MgNiPdSn (F4̄3m, no. 216) by r2SCAN meta-GGA => stiffness matrix element C11 153 GPa, stiffness matrix element C12 114 GPa, stiffness matrix element C44 71.3 GPa
ordered Pt₃In₀.₇₅Ga₀.₂₅ (P4/mmm, no. 123) by r2SCAN meta-GGA => Fermi-level density of states g(EF) in the presence of SOC 0.70 per eV per atom
Sr₂CoPdN (P4/mmm, no. 123) by r2SCAN meta-GGA => bulk modulus K 71 GPa
Y5Au4Ga (P4/mmm) by r2SCAN meta-GGA => average QTAIM atomic volume of Y 15.9 Å3, average QTAIM atomic volume of Au 30.5 Å3, average QTAIM atomic volume of Ga 28.4 Å3